First-principles data

1. low-density non-crystalline InGaZnO4 (mass density 5.24 g/cm³), Zn atom (neighbours O at 1.90, 1.95, 2.07 and 2.13 Å; nearest metal Ga at 2.83 Å), undefected host, quenched structure no. 6: LAK ΔSCF on r2SCAN geometries (remark: not checked against measurements; a learned potential made the glass) core-electron binding energy shift ΔCEBE of Zn 2p from the Zn mean in the defect-free film 0.22 eV